Task: estimate the rVV10 result for a freestanding sheet of scandium indium tin fluoride ScInSnF$_6$ (space group P3) (number of layers: 1) (remark: doubtful).
Answer: ionization energy 7.8 eV

Task: estimate the DFT-HSE06 result for a (010) slab of copper iron sulfide CuFe$_2$S$_3$ (space group Pnma) (9.6 Å thick).
Answer: ionization energy 6.2 eV